DFT results

crystal & space group & system & method & remark & result \\
\hline
HfZrO4 & Pc & Cu on Hf's site, net spin 2 μB at charge -1 and 1 μB at charge -2 & HISS + one-dimensional multiphonon theory with HSE06 coupling & the host also self-traps holes; near or past the s-wave limit, so it only shows fast capture; such values missed their lab check badly, and real capture can be far faster & direct NMP hole capture cross section, 300 K, charge state -2 1.5e-14 cm² \\
gas-phase dissociation acnac⁻ → CH3NCCHC(O)CH3 + CH3⁻ & - & parent molecule: the neutral radical of the 4-methylamino-3-penten-2-onato ligand & ωB97M-V//ωB97X-D3(BJ) & not checked against measurements & dissociation energy at 0 K 3.83 eV \\
amorphous InGaZnO4 of low density (5.53 g/cm³) & - & O atom (bonded to 1 In and 2 Ga; 3.97 Å from the defect) (the lower in coupling of 2 such) at interstitial H (charge +1; as a hydroxyl; nearest metals Zn at 2.3 Å, Zn at 2.4 Å, In at 2.5 Å, Ga at 2.7 Å and Ga at 3.4 Å) & r2SCAN meta-GGA & such values missed their lab check; a learned potential made the glass & ¹⁷O quadrupolar coupling constant C_Q 5.45 MHz; quadrupole asymmetry parameter η 0.23 \\
an adatom of S on free-standing monolayer GeS (puckered) & - & - & dielectric-dependent range-separated hybrid r²SCAN & a charge is only barely stable & lowest-energy charge state for a mid-gap Fermi level 0.00 e; highest thermodynamically stable charge state 2 e; lower end of the range of stable charges -2 e \\
Mg_W defect 4.4 Å below the W(110) surface & - & - & BEEF-vdW on rescaled rev-vdW-DF2 geometries & the same calculation in rev-vdW-DF2 missed its lab check on pure metals & energy to replace one tungsten atom with magnesium using the elemental solids as reservoirs 1.26 eV \\
N on Si's site near the interface of HfO2/SiO2 on Si0.75Ge0.25(001) strained to Si & - & 2.7 Å into the Si0.75Ge0.25 from interface 1, the upper (001) face of Si0.75Ge0.25 against SiO2 & HISS & one site in one model; one charge is only metastable; the same calculation in HSE06 missed its lab check & (+1/0) charge transition level above the VBM of Si$_{0.75}$Ge$_{0.25}$ -0.28 eV \\
amorphous Si2N2O & - & reaction Si-N + NH3 → Si-NH2 + H-N of one molecule with one Si-N bond, at one 1.87 Å bond picked for a low product, with the attacked Si bonded to 1 O and 3 N, and the leaving N to 3 Si at angles of 89° and 153° to the bond & transition-state theory on r²SCAN+rVV10 & not checked against measurements; a learned potential made the glass; may be several orders of magnitude too high; the highest of 2 saddles; no tunnelling or back reaction & log10 of the rate constant in s⁻¹ from the pre-reaction complex at 25 °C -2.9; log10 of the reaction rate per bond in s⁻¹ at 25 °C, in equilibrium with the gas at 1 bar -4.8 \\
bond-breaking step BI$_3$* → BI$_2$* + I* on boron-precovered molybdenum (110), 23.2 B nm⁻² & - & 1.12 nm² cell & harmonic transition-state theory on optB88-vdW//rev-vdW-DF2 & the same calculation in rev-vdW-DF2 missed its lab check on clean surfaces' barriers & log10 of the site-normalized backward rate constant in s⁻¹ at unit coverages, 300 °C 6.3; log10 of the reactive sticking probability at 300 °C 0.0 \\
Al & Fm$\bar{3}$m & open [11$\bar{2}$] step on the (111) surface, unreconstructed, one layer high, from the vicinal (354) surface with terraces 11.4 Å wide, for the Al atom with 11 neighbours within 3.41 Å & DFT (PBEsol) & - & outward relaxation perpendicular to the vicinal surface relative to the bulk-terminated position 0.06 Å; mean signed deviation of bond lengths from their bulk values 0.5 % \\
gaseous AlMe(nBu) & - & name: butyl(methyl)aluminium & ωB97M-V//ωB97X-D3(BJ) & not checked against measurements & vertical ionisation energy (VIE) 6.51 eV; vertical first electron affinity 0.53 eV; electron affinity (adiabatic) 1.01 eV; vertical detachment energy of the anion 1.23 eV \\
OH-terminated amorphous SiO$_2$ (4.1 OH nm⁻²) & - & reaction O-H* + Hf(OtBu)4 → O-Hf(OtBu)3* + tBuOH (Hf(OtBu)4 = tetrakis(tert-butoxo)hafnium) at a full inhibitor layer of (dimethylamino)trimethylsilane (bound by SiMe3(NMe2) + H* → SiC3H9* + C2H7N; 2.8 per nm²), less one molecule per cell,, 1.45 nm² cell, gas at 10 Pa & transition-state theory on ωB97M-V//r²SCAN+rVV10 & not checked against measurements; one patch of a glass that a learned potential made; the slab has a lower form; with estimated vibrations & log10 of the net turnover frequency in s⁻¹ at 150 °C, neglecting competing reactions -0.3; log10 of the net turnover frequency in s⁻¹ at 250 °C, neglecting competing reactions -1.4; log10 of the net turnover frequency in s⁻¹ at 350 °C, neglecting competing reactions -2.2 \\
alpha-SnO & P4/nmm & Rh at the Sn position & r²SCAN+rVV10 & - & QTAIM charge of the Rh atom with the defect in the 0 charge state 0.78 e; QTAIM charge of the Rh atom with the defect in the -1 charge state 0.50 e \\
dimerized Si$_{0.5}$Ge$_{0.5}$(100) (2×1) precovered with one H per dimer atom and loaded with an additional 1.6 HCl per nm² & - & recoil ejection of Cl from the surface, kick along the outward normal to the Cl atom, which has 1 Cl-Si bond to the surface and is outermost, 1.22 nm² cell at 0 K & r2SCAN meta-GGA & Bader's method divides the host's own bonds unreliably & average Bader charge on the bonded Si neighbours prior to recoil 0.94 e \\
loss of NH$_2$ from SiF$_2$(NH$_2$) to give SiF$_2$ in the gas phase & - & - & PBE0-D3(BJ)//ωB97X-D3(BJ) & not checked against measurements & ΔE$_{diss}$(0 K) 2.65 eV \\
AlN(0001) with 0.75 ML NH$_2$ + 0.25 ML NH$_3$ on the surface Al atoms & - & Mo(CO)6 adsorbed, 1.00 nm² cell & transition-state theory on optB88-vdW//r²SCAN+rVV10 & not checked against measurements; the polar slab has an unscreened field & log10[k$_{des}$,mol (s⁻¹)] at 150 °C 11.5; log10[k$_{des}$,mol (s⁻¹)] at 250 °C 12.5 \\
gaseous NbF3 & - & - & PBE0-D3(BJ) & a ground state's spin is unsure & energy of the BS singlet above the triplet 15.4 kJ/mol \\
a-InZnO (In:Zn = 1:1) & - & O atom (bonded to 4 In; 2.64 Å from the defect) at an O vacancy holding two H (charge 0; as two H on metals; the missing O was bonded to 3 In and 1 Zn; nearest metals Zn at 1.9 Å, In at 2.1 Å, In at 2.2 Å, In at 2.7 Å and Zn at 3.2 Å) & r2SCAN meta-GGA & such values missed their lab check; a learned potential made the glass; the sign means little, as η is near 1 & ¹⁷O quadrupolar coupling constant C_Q -1.40 MHz; quadrupole asymmetry parameter η 0.96 \\
reaction Fe(CO)$_3$(g) + e⁻ → Fe(CO)$_2$(g) + CO⁺(g) + 2e⁻ & - & - & B2GP-PLYP-D3(BJ)//ωB97X-D3(BJ) & not checked against measurements; spin-contaminated & 0 K thermochemical threshold energy 15.37 eV \\
a-InGaO (In:Ga = 1:1) & - & O atom (bonded to 2 In and 1 Ga at 1.88 to 2.09 Å), defect-free, quenched sample 1 & HSE06 on r²SCAN geometries & such values missed their lab check; a learned potential made the glass; the sign means little, as η is near 1 & ¹⁷O quadrupolar coupling constant C_Q 5.27 MHz \\
Co–Ge pair (neutral atoms, isolated) & - & lowest electronic state found, relative to the separate atoms & scalar-relativistic PBE0 & not checked against measurements & interaction energy at a separation of 0.25 Å 9003.6 eV; interaction energy at a separation of 0.3 Å 5866.1 eV; interaction energy at a separation of 0.35 Å 4007.7 eV; interaction energy at a separation of 0.4 Å 2695.0 eV; interaction energy at a separation of 0.45 Å 1864.4 eV; interaction energy at a separation of 0.5 Å 1332.0 eV \\
one Ru atom on free-standing monolayer h-BN with a single B vacancy, at 2% biaxial tension & - & where it lands, in a periodic sheet of 71 atoms & r²SCAN+rVV10 & - & E$_{HOMO}$ vs. vacuum level on the side with the atom -4.43 eV; ε$_{LUMO}$ relative to E$_{vac}$ on the atom's side -3.49 eV \\
amorphous In-Ga-Zn oxide (In:Ga:Zn = 4:2:3) & - & O vacancy (charge +1; the missing O was bonded to 1 In, 1 Ga and 1 Zn; nearest metals In at 1.5 Å, Zn at 2.1 Å, Zn at 2.8 Å, Ga at 3.2 Å and Ga at 3.4 Å) & HSE06 on r²SCAN geometries & not checked against measurements; a learned potential made the glass; this form is never the stable one in HSE06 & overall ESR hyperfine broadening from In, Ga and H nuclei (standard deviation σ) 618.8 mT; square root of the second central moment of the full EPR spectrum due to In, Ga and H hyperfine interactions without the nucleus contributing most 16.0 mT; fractional spin participation ratio in a supercell of approximately 170 atoms 0.030 \\
RuSi & Pm-3m & Si vacancy & r2SCAN meta-GGA & this method missed its lab check on diffusion in compounds & migration energy ΔE$_m$ 1.94 eV; activation energy for diffusion (formation + migration), stoichiometric crystal at 300 °C 2.40 eV \\
Ga/Ta-codoped Hf$_{0.5}$Zr$_{0.5}$O$_2$ in the antipolar Pbca phase, 12.5 cation% Ga and 12.5 cation% Ta & - & stress-free, one quasi-random Hf12Zr12Ga4Ta4O64 cell & HSE06 on r²SCAN+rVV10 geometries & not checked against measurements & relative energy with respect to the ferroelectric Pca2_1 phase 27.7 meV per formula unit \\
CO on Si-terminated Mo$_5$Si$_3$(110) & - & - & rev-vdW-DF2 & - & shortest C-Mo distance (adsorbate C, surface Mo) 2.00 Å; C-O bond length of the adsorbed species 1.17 Å \\
Re–Hg pair (neutral atoms, isolated) & - & lowest electronic state found, relative to the separate atoms & scalar-relativistic LDA & not checked against measurements & interaction energy at a separation of 1 Å 330.0 eV; interaction energy at a separation of 1.1 Å 207.2 eV \\
gas-phase reaction SeH(tBu) → SeH2 + Me2C=CH2 & - & - & transition-state theory on ωB97M(2)//PBE0-D3(BJ) & not checked against measurements; the program warned about an electronic state & log10 k∞ (s⁻¹) at 200 °C -12.1; log10 k∞ (s⁻¹) at 300 °C -7.5; log10 k∞ (s⁻¹) at 400 °C -4.3 \\
Ga$_2$O$_3$ (amorphous) & - & O atom (neighbours Ga at 1.84 Å (which has 4 O), Ga at 1.86 Å (4 O), Ga at 1.91 Å (5 O)), defect-free, quenched sample 1, 1 eV broadening, energy scale calibrated to ZnO's measured peak & r²SCAN with a full core hole & not checked against measurements; a learned potential made the glass & O K-edge absorption cross section at the 1st of 2 peaks 0.98 Mb; absolute height of the 2nd of 2 peaks in the oxygen K-edge absorption spectrum 1.16 Mb \\
the aqueous reaction Br2 + SiF2(SiH3)2 → SiF2Br(SiH3) + SiH3Br & - & undissociated molecules at 1 mol/L in pure water, no explicit solvent & LC-ωPBE-D3(BJ)/SMD//B3LYP-D4 & checked against only a few measurements & ΔG$_{rxn}$ at 25 °C -293.8 kJ/mol \\
PH3 adsorbed on 4H-SiC(0001), with one H on each top Si atom & - & coverage 1.02 per nm², intact & r²SCAN+rVV10 & - & adsorption-induced deformation energy of the surface 0.00 eV; deformation energy of the adsorbate 0.00 eV; interaction energy of the deformed adsorbate and surface -0.12 eV; nonlocal dispersion contribution to the adsorption energy -0.10 eV; ΔZPVE upon adsorption 0.02 eV; highest harmonic wavenumber of the adsorbate 2401 cm-1 \\
Li2Ta3N5 & C2/m & r2SCAN structure, axes b < c < a & HSE06 + Boltzmann transport with a constant mean free path & not checked against measurements & orbital magnetoresistance with the field perpendicular to the current (three-axis average, field × mean free path = 100 T nm) 1.8 %; orbital magnetoresistance with the field perpendicular to the current (three-axis average, field × mean free path = 1000 T nm) 51 %; three-axis-averaged longitudinal orbital magnetoresistance at Bλ = 100 T·nm 0.64 %; three-axis-averaged longitudinal orbital magnetoresistance at Bλ = 1000 T·nm 12 % \\
wurtzite GaN & - & defect pair of a missing Ga atom and a F interstitial defect, charge +1, spin 3/2, about C3v symmetry, nucleus: Ga with 4 N at 1.94 to 1.98 Å, 4.94 Å from the atom with the most spin & PBEsol on HSE06 geometries & a state with opposed spins is lower; the ground state is unsure; the isotropic part lacks core polarization & isotropic hf interaction constant a of ⁶⁹Ga -3.57 MHz; ⁶⁹Ga anisotropic hyperfine parameter b (A∥ = a + 2b) 0.37 MHz \\